Relaxed structures from a DFT study of interstitial Pd in InAlP2 (P-4m2)

They can include metastable forms and reference structures, such as a clean host or a free molecule. Learned potentials proposed many of the starting structures, and made any amorphous part.

A periodic cell (Al12In12P24Pd), relaxed in r2SCAN:
49
Lattice="-4.0164 -8.0328 -5.6938 4.0164 -8.0328 5.6938 -8.0328 4.0164 5.6938" pbc="T T T"
Al -2.023 -10.063 -2.859
Al -6.028 -6.052 -2.847
P -6.069 -8.066 -1.579
P -2.005 -8.053 -1.571
P -6.062 -4.037 -1.568
P -2.009 -4.032 -1.56
P -2.02 -12.057 -1.544
In -4.045 -8.097 -0.081
In -4.038 -4.011 -0.052
In -0.009 -12.059 0.001
In -8.055 -4.033 -0.002
In -0.007 -4.03 -0.008
In -0.012 -0.017 0.012
In -3.957 -12.043 0.09
In -0.086 -8.039 0.085
P -4.052 -6.101 1.485
P -8.049 -6.036 1.547
P -8.031 -2.031 1.55
P -0.019 -2.03 1.548
P -4.033 -1.907 1.454
P -0.005 -14.068 1.553
P -0.023 -10.073 1.581
P -4.036 -10.011 1.582
P -0.035 -6.007 1.577
Al 2.001 -10.056 2.847
Al -2.062 -6.001 2.845
Al 1.994 -6.022 2.839
Pd -4.018 -3.955 2.83
Al -10.038 -2.02 2.838
Al -6.016 -2.026 2.835
Al -2.043 -2.045 2.822
Al -6.055 -10.045 2.859
Al -2.031 -10.045 2.866
Al -6.041 -6.029 2.85
P -6.046 -12.062 4.139
P -2.059 -8.018 4.121
P 2.025 -8.034 4.117
P -6.037 -0.022 4.135
P -6.036 -8.037 4.151
P -6.139 -4.027 4.197
P -1.924 -4.025 4.211
In -0.018 -7.944 5.591
In -4.034 -8.055 5.707
In -4.037 -4.019 5.714
In -4.034 -0.001 5.688
P -4.031 -6.04 7.243
P -4.034 -2 7.242
P -0.008 -6.05 7.268
Al -2.029 -6.042 8.545

A periodic cell (Al12In12P24Pd, charge +2), relaxed in r2SCAN:
49
Lattice="-4.0164 -8.0328 -5.6938 4.0164 -8.0328 5.6938 -8.0328 4.0164 5.6938" pbc="T T T"
P -3.867 -6.138 -4.083
Al -5.98 -6.104 -2.869
Al -1.984 -10.119 -2.6
Al -1.955 -5.932 -2.621
P -5.917 -4.047 -1.624
P -6.038 -8.014 -1.492
P -1.974 -12.141 -1.443
P -1.983 -8.014 -1.376
P -1.969 -3.921 -1.442
In -8.008 -4.039 -0.284
In -4.047 -8.012 0.072
In 0.061 -8.018 0.092
In -4.008 -4.003 0.059
P -3.997 -10.051 1.543
P -8.139 -2.086 1.524
P 0.035 -10.091 1.561
P -4.053 -6.003 1.588
P -0.006 -5.972 1.597
P -8.162 -5.942 1.553
Pd -10.056 -4.02 1.615
P -4.027 -1.992 1.576
P 0.109 -1.911 1.642
Al -6.042 -10.01 2.73
Al -1.989 -10.046 2.814
Al -6.08 -5.965 2.832
Al -6.064 -2.059 2.822
Al -2.036 -6.013 2.867
Al -2.013 -1.949 2.877
P -6.041 -12.069 3.919
P -6.068 -8.032 4.048
P -2.015 -8.057 4.122
P 1.942 -8.045 4.087
P -1.979 -3.992 4.123
P -6.074 -0.008 4.058
P -6.053 -4.009 4.15
In -4.075 -8.065 5.6
In -4.01 -4.004 5.638
In -4.107 0.028 5.64
In -7.946 -8.096 5.719
In -0.031 -8.058 5.689
In -0.016 -4.031 5.72
In -7.954 0.056 5.741
P -4.031 -6.057 7.164
P 0.049 -6.058 7.219
P -4.058 -1.982 7.191
Al -2.004 -6.081 8.412
Al -5.994 -6.04 8.517
Al -6.023 -2 8.534
In -4.035 -4.04 11.139

A periodic cell (Al12In12P24Pd), relaxed in r2SCAN:
49
Lattice="-4.0164 -8.0328 -5.6938 4.0164 -8.0328 5.6938 -8.0328 4.0164 5.6938" pbc="T T T"
Al -5.989 -6.028 -2.864
Pd -3.889 -8.013 -2.814
P -1.986 -12.028 -1.57
P -5.988 -4.026 -1.56
P -1.984 -4.043 -1.575
P -6.067 -8.036 -1.528
P -1.836 -8.033 -1.473
In -3.976 -12.057 -0.002
In -3.96 -8.027 0.03
In -7.986 -4.02 -0.006
In -3.977 -4.013 -0.014
In -8.043 -8.03 0.061
P 0.02 -13.975 1.473
P -3.981 -10.052 1.548
P -3.981 -6.005 1.55
P 0.012 -2.085 1.484
P -7.999 -2.013 1.544
P -3.989 -2.013 1.535
P 0.047 -10.059 1.576
P -8.011 -6.009 1.565
P 0.043 -6.006 1.579
Al -1.978 -10.051 2.846
Al -5.982 -10.044 2.847
Al -10.029 -5.995 2.846
Al -5.988 -6.017 2.839
Al -10.015 -2.038 2.833
Al -5.986 -2.02 2.834
Al -1.983 -2.011 2.834
Al -1.98 -6.02 2.85
P -5.974 -12.055 4.13
P -5.967 -8.025 4.119
P -1.979 -8.037 4.128
P 2.023 -8.041 4.121
P -5.965 -4.017 4.143
P -1.966 -4.014 4.14
P -5.973 -0.013 4.12
In -7.992 -7.959 5.618
In -7.997 -0.069 5.623
In -3.975 -8.037 5.698
In 0.027 -8.039 5.684
In -3.958 -4.015 5.696
In -7.89 -4.015 5.787
P -3.975 -6.026 7.246
P 0.035 -6.033 7.23
P -3.982 -2.019 7.266
Al -5.976 -6.046 8.545
Al -1.963 -6.029 8.533
Al -5.986 -2 8.557
In -3.987 -4.016 11.338

A periodic cell (Al24In24P48Pd, charge +2), relaxed in r2SCAN:
97
Lattice="0 8.0328 11.3876 8.0328 -12.0491 0 8.0328 12.0491 0" pbc="T T T"
In 12.023 0.003 0.005
P 8.006 -9.897 1.545
P 8.034 -6.066 1.518
P 4.037 -2.014 1.528
P 8.037 -2.013 1.526
P 12.039 -2.01 1.537
P 4.035 2.018 1.528
P 8.037 2.018 1.52
P 12.041 2.016 1.533
P 4.019 6.022 1.528
P 12.051 6.025 1.527
P 8.029 6.061 1.512
P 7.998 9.896 1.546
Pd 8.495 12.04 2.4
Al 6.019 -6.03 2.819
Al 10.045 -6.034 2.812
Al 6.037 -2.012 2.828
Al 10.033 -2.015 2.827
Al 6.039 2.024 2.823
Al 10.034 2.018 2.823
Al 14.022 2.047 2.842
Al 2.051 2.08 2.811
Al 6.022 6.036 2.817
Al 10.039 6.036 2.808
Al 5.987 10.011 2.845
Al 10.088 9.979 2.811
P 6.03 -4.021 4.112
P 10.038 -4.029 4.113
P 6.048 0.006 4.105
P 10.041 0.001 4.107
P 14.085 0.005 4.124
P 6.036 4.028 4.112
P 10.032 4.032 4.111
P 14.046 4.036 4.142
P 6.017 8.018 4.142
P 10.042 8.018 4.147
P 2.035 -0.001 4.223
P 2.018 4.035 4.154
In 8.024 -8.027 5.673
In 8.034 -4.016 5.657
In 4.107 0.009 5.71
In 8.047 0.009 5.664
In 12.041 0.003 5.654
In 4.04 4.032 5.665
In 8.035 4.027 5.667
In 12.029 4.025 5.666
In 4.005 8.031 5.67
In 8.025 8.027 5.679
In 12.062 8.028 5.663
In 8.024 12.049 5.756
P 8.029 -6.016 7.22
P 8.033 -2.01 7.21
P 4.029 2.03 7.22
P 8.035 2.013 7.214
P 12.043 2.006 7.199
P 4.032 6.029 7.221
P 8.031 6.022 7.231
P 12.038 6.026 7.22
P 4.029 10.048 7.207
P 8.027 10.015 7.25
P 12.046 10.026 7.224
P 8.029 14.087 7.246
Al 6.025 -1.995 8.493
Al 10.052 -1.993 8.474
Al 6.03 2.029 8.506
Al 10.046 2.028 8.493
Al 2.017 6.016 8.481
Al 6.027 6.03 8.527
Al 10.036 6.031 8.521
Al 14.046 6.018 8.49
Al 6.014 10.039 8.53
Al 10.039 10.041 8.529
Al 6.002 14.055 8.503
Al 10.053 14.055 8.508
P 5.992 0.009 9.782
P 10.086 0.007 9.776
P 2.052 4.023 9.788
P 6.034 4.019 9.817
P 10.045 4.017 9.813
P 14.015 4.016 9.787
P 2.062 8.037 9.77
P 6.015 8.035 9.822
P 10.042 8.033 9.819
P 14.006 8.034 9.8
P 6.023 12.057 9.808
P 10.048 12.056 9.809
In 8.04 -3.986 11.17
In 8.042 0.055 11.223
In 8.032 16.023 11.228
In 8.035 12.058 11.346
In 4.036 4.011 11.367
In 8.041 4.012 11.357
In 12.037 4.02 11.374
In 4.022 8.035 11.385
In 8.029 8.035 11.356
In 4.031 12.061 11.362
In 12.043 12.053 11.368

A periodic cell (Al24In24P48Pd), relaxed in r2SCAN:
97
Lattice="0 8.0328 11.3876 8.0328 -12.0491 0 8.0328 12.0491 0" pbc="T T T"
In 7.998 -8.004 0.01
In 4.02 -4.017 0.005
In 8.03 -4.011 0.006
In 12.054 -4.009 0.005
In 4.053 -0.027 0.007
In 8.033 0.002 0.007
In 12.049 0.002 0.006
In 16.029 -0.027 0.007
In 4.053 4.046 0.01
In 8.035 4.017 0.005
In 12.049 4.018 0.004
In 8.031 8.029 0.004
Pd 2.006 1.993 0.11
P 12.031 2.009 1.549
P 7.972 -10.037 1.595
P 8.035 -6.014 1.562
P 4.013 -2.016 1.563
P 8.032 -2.005 1.557
P 12.049 -2.003 1.556
P 4.08 2.008 1.594
P 8.053 2.009 1.55
P 4.015 6.038 1.56
P 8.033 6.022 1.554
P 12.048 6.023 1.554
P 8.035 10.031 1.56
Al 2.008 2.011 2.835
Al 6.021 -6.023 2.852
Al 10.041 -6.018 2.857
Al 6.025 -2.007 2.854
Al 10.04 -2.005 2.854
Al 6.076 2.007 2.87
Al 10.042 2.008 2.86
Al 14.007 2.007 2.87
Al 6.026 6.027 2.851
Al 10.04 6.023 2.851
Al 6.022 10.042 2.852
Al 10.039 10.038 2.858
P 6.028 -4.016 4.147
P 2.01 0.002 4.136
P 2.01 4.019 4.135
P 6.036 4.02 4.145
P 14.051 4.018 4.146
P 6.024 8.034 4.147
P 10.041 8.028 4.149
P 10.042 -4.011 4.152
P 6.034 -0.003 4.153
P 10.044 0 4.154
P 14.051 -0.003 4.152
P 10.042 4.018 4.152
In 8.034 -4.014 5.705
In 4.013 0.003 5.691
In 8.038 -0.007 5.71
In 12.049 -0.009 5.712
In 0.004 4.015 5.684
In 4.016 4.014 5.684
In 8.035 4.028 5.704
In 12.049 4.025 5.704
In 4.016 8.033 5.704
In 8.032 8.033 5.699
In 12.051 8.034 5.697
In 8.038 12.053 5.69
P 8.036 -6.032 7.246
P 4.017 2.011 7.242
P 8.035 2.013 7.245
P 12.046 2.011 7.247
P 4.013 6.017 7.244
P 8.038 10.043 7.242
P 12.043 10.043 7.242
P 8.034 14.06 7.242
P 8.033 -2.011 7.26
P 8.034 6.03 7.256
P 12.046 6.03 7.252
P 4.014 10.034 7.26
Al 6.017 -2.008 8.537
Al 6.023 2.01 8.539
Al 10.039 2.043 8.54
Al 2.008 5.987 8.538
Al 6.019 6.023 8.543
Al 14.058 6.023 8.54
Al 6.029 10.042 8.537
Al 10.04 10.042 8.545
Al 10.04 14.048 8.539
Al 6.025 14.059 8.538
Al 10.039 -2.011 8.557
Al 10.04 6.038 8.551
P 6.017 -0.001 9.829
P 10.041 0.032 9.815
P 2.01 3.995 9.847
P 6.026 4.014 9.838
P 10.042 4.035 9.849
P 14.059 4.015 9.836
P 2.01 7.995 9.811
P 6.037 8.036 9.828
P 10.041 8.041 9.847
P 14.047 8.034 9.829
P 6.035 12.049 9.829
P 10.042 12.047 9.841

A periodic cell (Al24In24P48Pd, charge +1, atomic moments summing to 0.6 μB), relaxed in r2SCAN with forces of up to 0.14 eV/Å left:
97
Lattice="0 8.0328 11.3876 8.0328 -12.0491 0 8.0328 12.0491 0" pbc="T T T"
P 8.018 -9.879 1.527
P 8.032 -6.045 1.511
P 4.018 -2.006 1.528
P 8.03 -2.007 1.523
P 12.043 -2.009 1.529
P 4.018 2.014 1.526
P 8.031 2.013 1.518
P 12.045 2.017 1.527
P 4.015 6.026 1.523
P 8.028 6.045 1.506
P 12.047 6.027 1.522
P 8.013 9.874 1.526
Pd 8.227 12.04 2.455
Al 6.02 -6.026 2.813
Al 10.039 -6.03 2.812
Al 6.024 -2.008 2.82
Al 10.033 -2.011 2.82
Al 2.024 2.043 2.826
Al 6.026 2.019 2.818
Al 10.035 2.017 2.817
Al 14.039 2.045 2.828
Al 6.021 6.033 2.813
Al 10.036 6.036 2.809
Al 6.004 10.011 2.829
Al 10.056 10.017 2.824
P 6.025 -4.018 4.107
P 10.037 -4.022 4.107
P 6.041 0.005 4.105
P 10.037 0.002 4.104
P 14.072 0.005 4.13
P 2.011 4.032 4.135
P 6.03 4.026 4.107
P 10.034 4.027 4.105
P 14.049 4.035 4.133
P 6.018 8.021 4.133
P 10.04 8.025 4.13
P 2.038 0.002 4.185
In 8.029 -8.023 5.669
In 8.031 -4.015 5.654
In 4.088 0.004 5.706
In 8.041 0.01 5.664
In 12.026 0.004 5.665
In 4.027 4.031 5.657
In 8.034 4.027 5.66
In 12.034 4.028 5.661
In 4.006 8.03 5.665
In 8.03 8.026 5.672
In 12.053 8.029 5.659
In 8.037 12.05 5.747
P 8.028 -6.015 7.216
P 8.031 -2.009 7.207
P 4.026 2.028 7.209
P 8.033 2.018 7.211
P 12.044 2.013 7.196
P 4.026 6.028 7.214
P 8.029 6.023 7.222
P 12.036 6.028 7.213
P 4.024 10.043 7.205
P 8.029 10.017 7.24
P 12.045 10.028 7.218
P 8.03 14.085 7.238
Al 6.021 -2 8.491
Al 10.047 -1.998 8.481
Al 6.023 2.031 8.502
Al 10.045 2.028 8.493
Al 2.014 6.021 8.484
Al 6.024 6.03 8.519
Al 10.034 6.03 8.516
Al 14.043 6.021 8.489
Al 6.016 10.037 8.523
Al 10.04 10.039 8.524
Al 6.004 14.053 8.501
Al 10.055 14.054 8.502
P 5.992 0.01 9.775
P 10.08 0.009 9.771
P 2.049 4.019 9.779
P 6.028 4.023 9.813
P 10.041 4.02 9.808
P 14.018 4.015 9.78
P 2.048 8.036 9.776
P 6.016 8.034 9.816
P 10.042 8.033 9.814
P 14.013 8.035 9.791
P 6.02 12.052 9.805
P 10.045 12.054 9.805
In 8.034 -4 11.202
In 8.038 0.07 11.229
In 8.034 16.001 11.229
In 8.032 12.05 11.349
In 4.028 4.02 11.369
In 8.036 4.021 11.357
In 12.039 4.019 11.368
In 4.02 8.036 11.378
In 8.03 8.035 11.356
In 12.031 8.036 11.384
In 4.023 12.055 11.364
In 12.044 12.055 11.364

A periodic cell (Al12In12P24Pd), relaxed in r2SCAN with forces of up to 0.14 eV/Å left:
49
Lattice="-4.0164 -8.0328 -5.6938 4.0164 -8.0328 5.6938 -8.0328 4.0164 5.6938" pbc="T T T"
Al -6.015 -6.04 -2.827
P -2.014 -8.068 -1.569
P -6.011 -4.023 -1.553
P -1.847 -12.03 -1.466
P -6.012 -8.051 -1.547
P -2.013 -4.035 -1.549
In -8.011 -8.052 0.01
In -4.003 -8.043 -0.005
In -8.005 -4.039 0.014
In -4.013 -4.033 0.009
In -4.005 -12.057 0.061
P 0.017 -6.165 1.466
P -3.996 -6.043 1.543
P 0.01 -2.056 1.541
P -4.006 -2.015 1.537
P 0.026 -14.138 1.601
P 0.027 -10.057 1.603
P -4.01 -10.031 1.569
P -8.006 -6.044 1.557
P -8.008 -2.028 1.562
Al -5.992 -6.051 2.843
Al -1.988 -6.022 2.839
Al -6.012 -10.047 2.872
Al -2.003 -10.042 2.86
Al 2.03 -10.045 2.889
Al -10.013 -6.07 2.856
Al 2.011 -6.017 2.87
Al -10.007 -2.032 2.866
Al -5.997 -2.022 2.851
Al -2.014 -2.023 2.852
Pd 0.042 -4.286 3.065
P -1.988 -8.029 4.14
P -5.979 -4.044 4.131
P -5.996 -0.019 4.15
P -5.993 -12.063 4.152
P -5.997 -8.043 4.169
P 2.026 -8.027 4.156
P -2.127 -4.002 4.184
In -8.019 -4.158 5.612
In -3.975 -8.052 5.703
In 0.008 -8.032 5.693
In -8.023 -0.078 5.666
In -8.009 3.981 5.683
In -7.924 -8.087 5.821
In -4.067 -4.03 5.802
P -4.001 -6.067 7.287
P 0.015 -6.048 7.262
P -4.011 -1.995 7.287
Al -1.984 -6.041 8.561

A periodic cell (Al24In24P48Pd, charge +1, atomic moments summing to 0.6 μB), relaxed in r2SCAN:
97
Lattice="0 8.0328 11.3876 8.0328 -12.0491 0 8.0328 12.0491 0" pbc="T T T"
In 4.026 -4.019 0.001
In 12.042 -4.017 0.005
In 4.014 0.001 0.019
In 12.026 0.002 0.024
In 12.045 4.021 0.001
P 8.03 -6.046 1.539
P 8.034 -2.011 1.548
P 8.034 2.015 1.545
P 4.012 6.022 1.548
P 8.026 6.044 1.539
P 12.046 6.026 1.547
P 8.003 -9.895 1.555
P 4.029 -2.014 1.55
P 12.034 -2.013 1.553
P 4.026 2.017 1.551
P 12.038 2.017 1.552
P 7.997 9.89 1.557
Pd 8.451 12.04 2.456
Al 6.017 -6.026 2.841
Al 10.038 -6.029 2.84
Al 6.031 -2.012 2.847
Al 10.032 -2.013 2.85
Al 6.031 2.018 2.845
Al 10.032 2.014 2.847
Al 2.037 2.055 2.847
Al 6.016 6.031 2.842
Al 10.036 6.032 2.837
Al 10.075 9.999 2.847
Al 14.028 2.045 2.855
Al 5.992 10.008 2.857
P 6.027 -4.02 4.135
P 10.031 -4.024 4.138
P 6.047 0.003 4.13
P 10.043 0 4.134
P 14.082 0.003 4.142
P 6.03 4.024 4.134
P 10.029 4.026 4.133
P 2.059 -0.002 4.245
P 2.011 4.032 4.164
P 14.046 4.035 4.158
P 6.017 8.019 4.161
P 10.04 8.021 4.161
In 8.029 -4.016 5.688
In 4.114 0.005 5.746
In 8.047 0.008 5.69
In 12.045 0.003 5.68
In 4.028 4.031 5.686
In 8.031 4.024 5.691
In 12.032 4.027 5.688
In 16.058 4.019 5.694
In 4.004 8.029 5.692
In 8.027 8.027 5.7
In 12.054 8.027 5.686
In 8.037 12.048 5.766
P 8.026 -6.022 7.244
P 8.032 -2.007 7.237
P 4.027 2.031 7.241
P 8.033 2.013 7.239
P 12.043 2.01 7.219
P 4.028 6.028 7.24
P 12.033 6.027 7.24
P 4.027 10.044 7.226
P 12.043 10.022 7.247
P 8.027 6.022 7.25
P 8.025 10.019 7.267
P 8.027 14.081 7.264
Al 6.021 -2.001 8.52
Al 10.051 -1.998 8.504
Al 6.026 2.029 8.532
Al 10.046 2.024 8.519
Al 2.014 6.018 8.508
Al 6.023 6.028 8.549
Al 10.032 6.029 8.544
Al 14.041 6.018 8.515
Al 6.002 14.051 8.527
Al 10.05 14.052 8.529
Al 6.013 10.037 8.55
Al 10.036 10.04 8.55
P 5.996 0.009 9.803
P 10.076 0.007 9.798
P 2.041 4.018 9.806
P 6.031 4.02 9.841
P 10.044 4.017 9.833
P 14.023 4.012 9.806
P 2.049 8.034 9.796
P 6.013 8.034 9.844
P 10.038 8.033 9.841
P 14.008 8.032 9.818
P 6.023 12.052 9.832
P 10.043 12.053 9.832
In 8.03 -3.998 11.224
In 8.04 0.065 11.262
In 8.032 16.005 11.266
In 8.039 4.019 11.383
In 8.026 8.035 11.384
In 4.024 12.056 11.386
In 8.031 12.052 11.378

A periodic cell (Al12In12P24Pd, charge +1, atomic moments summing to 0.6 μB), relaxed in r2SCAN with forces of up to 0.22 eV/Å left:
49
Lattice="-4.0164 -8.0328 -5.6938 4.0164 -8.0328 5.6938 -8.0328 4.0164 5.6938" pbc="T T T"
Al -6.015 -6.07 -2.831
P -2.005 -12.106 -1.556
P -5.997 -8.085 -1.561
P -2.039 -8.085 -1.588
P -2.013 -4.065 -1.562
P -6.004 -4.078 -1.534
In -4.01 -8.089 0.012
In -7.995 -4.074 0.017
In -3.999 -4.069 0.011
In -11.91 -4.064 0.077
P -0.032 -10.192 1.53
P -4.004 -10.099 1.545
P -4.002 -6.076 1.544
P -0.032 -5.968 1.519
P 0.018 -14.07 1.569
P -8.011 -6.083 1.558
P -8.009 -2.062 1.557
P -3.992 -2.083 1.572
P 0.021 -2.092 1.572
Pd 0.455 -8.068 2.588
Al -5.993 -10.099 2.842
Al -10.01 -6.096 2.837
Al -6 -6.078 2.833
Al -6 -2.064 2.84
Al -10.014 -2.045 2.833
Al -2.023 -10.125 2.857
Al -2.021 -6.049 2.856
Al -1.997 -2.07 2.869
P -5.974 -12.099 4.145
P -5.957 -8.087 4.117
P -1.959 -8.088 4.139
P -5.974 -4.07 4.125
P -5.965 -0.054 4.121
P -1.999 -4.065 4.166
P 2.106 -8.089 4.276
In -7.988 -8.146 5.582
In -8.029 -4.062 5.553
In -7.998 0.024 5.576
In -3.974 -8.087 5.709
In -3.998 -4.063 5.717
In 0.016 -4.072 5.701
In -3.976 -0.049 5.698
In 0.035 -8.088 5.775
P -3.979 -6.075 7.248
P 0.02 -6.055 7.263
P -3.986 -2.05 7.251
Al -5.98 -6.102 8.516
Al -1.979 -6.069 8.548
Al -5.983 -2.024 8.51

A periodic cell (Al24In24P48Pd, charge +1, atomic moments summing to 0.6 μB), relaxed in r2SCAN with forces of up to 0.16 eV/Å left:
97
Lattice="0 8.0328 11.3876 8.0328 -12.0491 0 8.0328 12.0491 0" pbc="T T T"
In 12.046 -4.011 0
In 4.01 0.002 0.004
In 12.06 -0.001 0.001
In 3.996 4.019 0.016
In 12.048 4.018 0.013
P 8.033 -10.04 1.55
P 8.032 -6.018 1.544
P 4.013 -2.009 1.547
P 8.028 -1.987 1.538
P 12.046 -2.006 1.546
P 7.994 1.891 1.533
P 12.059 2.005 1.549
P 4 6.032 1.548
P 12.058 6.033 1.548
P 7.992 6.147 1.523
P 8.031 10.026 1.542
P 4 2.007 1.551
Pd 8.481 4.025 2.558
Al 6.029 -6.014 2.844
Al 10.031 -6.019 2.845
Al 6.017 -2 2.84
Al 10.037 -1.999 2.837
Al 1.999 2.004 2.848
Al 5.994 1.98 2.849
Al 10.069 1.969 2.839
Al 14.061 2.005 2.847
Al 5.996 6.06 2.844
Al 10.063 6.072 2.833
Al 6.016 10.041 2.841
Al 10.039 10.038 2.84
P 6.028 -4.008 4.131
P 10.03 -4.007 4.131
P 1.999 -0.006 4.138
P 14.06 -0.002 4.136
P 2.015 4.017 4.132
P 6.052 4.021 4.138
P 14.089 4.021 4.13
P 6.019 -0.01 4.155
P 10.036 -0.007 4.157
P 6.015 8.048 4.15
P 10.041 8.043 4.156
P 10.117 4.011 4.272
In 8.03 -4.009 5.687
In 4.006 0.001 5.69
In 8.026 -0.003 5.698
In 12.052 -0.002 5.684
In 0.023 4.024 5.692
In 4.016 4.018 5.681
In 4.002 8.042 5.684
In 8.025 8.036 5.69
In 12.057 8.047 5.681
In 8.029 12.05 5.689
In 8.043 4.016 5.768
In 12.171 4.022 5.761
P 8.033 -6.018 7.238
P 8.028 -2.011 7.245
P 4.024 2.012 7.23
P 4.011 6.027 7.218
P 12.06 6.053 7.247
P 4.001 10.043 7.235
P 8.026 10.043 7.24
P 12.057 10.046 7.236
P 8.034 14.059 7.239
P 8.022 1.986 7.269
P 12.047 1.988 7.254
P 8.027 6.051 7.264
Al 6.022 -2.005 8.542
Al 10.033 -2.004 8.538
Al 2.013 6.043 8.518
Al 6.002 6.02 8.526
Al 10.048 6.021 8.532
Al 14.06 6.049 8.535
Al 6.009 10.037 8.515
Al 10.044 10.038 8.51
Al 6.025 14.061 8.528
Al 10.049 14.066 8.512
Al 6.012 2.004 8.552
Al 10.035 2.007 8.55
P 6.014 -0.002 9.84
P 10.037 -0.002 9.838
P 2.044 4.027 9.799
P 6.022 4.022 9.831
P 10.042 4.021 9.832
P 14.031 4.027 9.804
P 2.012 8.036 9.832
P 5.989 8.03 9.806
P 10.073 8.037 9.81
P 14.067 8.041 9.842
P 5.986 12.046 9.823
P 10.072 12.05 9.805
In 8.031 7.973 11.268
In 8.032 12.061 11.26
In 8.041 16.142 11.264
In 8.026 0.003 11.381
In 4.024 4.024 11.385
In 8.031 4.019 11.377
In 0.009 8.04 11.383

A periodic cell (Al12In12P24Pd), relaxed in r2SCAN:
49
Lattice="-4.0164 -8.0328 -5.6938 4.0164 -8.0328 5.6938 -8.0328 4.0164 5.6938" pbc="T T T"
Al -6.036 -6.008 -2.856
Al -2.031 -6.012 -2.84
P -2.017 -12.033 -1.551
P -6.035 -8.007 -1.552
P -2.007 -8.021 -1.557
P -6.017 -4.003 -1.562
P -2.016 -4.002 -1.556
In -0.036 -16.025 0.007
In -4.024 -12.028 0.006
In -0.003 -12.026 -0.006
In -8.013 -8.039 0.019
In -4.014 -8.018 -0.009
In -8.004 -3.975 0.004
In -4.015 -3.998 -0.001
In -0.032 -4.03 0.013
Pd -10.043 -5.991 0.109
P -0.013 -14.026 1.55
P -3.988 -6.005 1.543
P -4.009 -10.011 1.553
P 0.002 -10.022 1.55
P -7.975 -6.002 1.602
P 0.004 -6.032 1.552
P -8.053 -1.996 1.573
P -4.038 -2.003 1.561
P -0.063 -1.996 1.603
Al -6.018 -9.989 2.845
Al -2.003 -10.025 2.849
Al -10.043 -6.012 2.838
Al -1.994 -6.023 2.848
Al -5.966 -6.009 2.858
Al 2.001 -6.006 2.857
Al -6.039 -2.026 2.853
Al -2.058 -1.996 2.881
P -6.028 -12.005 4.104
P -2.005 -8.021 4.148
P 1.99 -8.023 4.137
P -2.016 -4.014 4.146
P -6.033 -0.011 4.112
P -6.006 -8.01 4.156
P -6.009 -4.014 4.159
In -4.001 -8.024 5.714
In -0.002 -8.017 5.707
In -8.034 -4.012 5.688
In -4.005 -3.995 5.718
P -4.02 -6.01 7.249
P -0.005 -6.006 7.24
P -4.026 -1.991 7.268
Al -6.022 -6.011 8.538
Al -2.007 -6.01 8.541

A periodic cell (Al12In12P24Pd, charge +2), relaxed in HSE06 with forces of up to 0.12 eV/Å left:
49
Lattice="-4.0164 -8.0328 -5.6938 4.0164 -8.0328 5.6938 -8.0328 4.0164 5.6938" pbc="T T T"
Pd -3.538 -8.047 -3.254
Al -6.061 -5.999 -2.794
P -2.026 -12.068 -1.537
P -5.967 -8.037 -1.527
P -6.01 -4.007 -1.512
P -2.031 -4.003 -1.54
P -1.969 -8.033 -1.441
In -4.013 -12.046 0.029
In -7.985 -8.042 0.023
In -8.002 -4.008 0.041
In -4.015 -4.024 0.032
In -4.007 -8.029 0.104
P -0.014 -13.942 1.599
P -3.979 -10.059 1.57
P 0.018 -10.101 1.558
P -7.97 -6.028 1.551
P -3.985 -6.003 1.581
P 0.019 -5.957 1.563
P -0.019 -2.143 1.608
P -7.978 -1.992 1.552
P -3.995 -2.017 1.553
Al -5.988 -10.038 2.833
Al -9.945 -6.095 2.824
Al -9.951 -1.941 2.823
Al -1.994 -10.051 2.878
Al -5.981 -6.015 2.867
Al -1.993 -6.021 2.877
Al -5.983 -2.015 2.858
Al -2.047 -2.044 2.901
P -5.929 -12.052 4.114
P -5.939 -8.039 4.126
P -1.961 -8.036 4.144
P 1.962 -8.037 4.112
P -5.937 0.003 4.124
P -5.982 -4.014 4.16
P -1.989 -4.035 4.181
In -7.985 -0.031 5.546
In -7.982 -7.995 5.55
In -3.955 -8.024 5.697
In 0.005 -8.04 5.728
In -7.924 -4.008 5.746
In -3.989 -4.023 5.719
P -3.985 -6.03 7.246
P 0.028 -6.025 7.238
P -3.98 -2.014 7.248
Al -5.985 -6.047 8.509
Al -1.974 -6.034 8.517
Al -5.984 -1.993 8.51
In -3.988 -3.99 11.152

A periodic cell (Al12In12P24Pd, charge +1, net moment 1 μB), relaxed in HSE06:
49
Lattice="-4.0164 -8.0328 -5.6938 4.0164 -8.0328 5.6938 -8.0328 4.0164 5.6938" pbc="T T T"
Pd -3.847 -8.045 -3.206
Al -6.056 -5.998 -2.815
P -2.04 -12.054 -1.553
P -2.043 -4.012 -1.554
P -6.02 -8.035 -1.515
P -1.982 -8.028 -1.472
P -6.035 -4.01 -1.508
In -4.021 -12.053 0.022
In -8.044 -8.032 0.043
In -8.035 -4.012 0.034
In -4.02 -4.016 0.023
In -4.014 -8.031 0.085
P -0.028 -13.913 1.563
P -4.009 -10.061 1.571
P -0.013 -10.075 1.553
P -8.032 -6.018 1.569
P -4.016 -6.004 1.576
P -0.016 -5.987 1.554
P -0.036 -2.166 1.565
P -8.032 -2.003 1.562
P -4.02 -2.011 1.557
Al -6.019 -10.041 2.842
Al -10.026 -1.991 2.848
Al -2.015 -10.054 2.875
Al -10.031 -6.037 2.852
Al -6.02 -6.013 2.859
Al -2.018 -6.018 2.874
Al -6.019 -2.021 2.851
Al -2.044 -2.043 2.881
P -5.987 -12.055 4.125
P -5.987 -8.032 4.126
P -2.003 -8.036 4.149
P 1.948 -8.036 4.104
P -5.983 -0.005 4.123
P -6.021 -4.015 4.161
P -2.018 -4.031 4.186
In -8.025 -7.971 5.572
In -8.025 -0.062 5.567
In -4.002 -8.035 5.705
In -0.014 -8.04 5.715
In -7.978 -4.014 5.749
In -4.021 -4.021 5.717
P 0.003 -6.029 7.243
P -4.018 -6.031 7.25
P -4.018 -2.013 7.259
Al -6.028 -6.046 8.519
Al -2.003 -6.033 8.525
Al -6.033 -1.992 8.522
In -4.035 -4.002 11.213
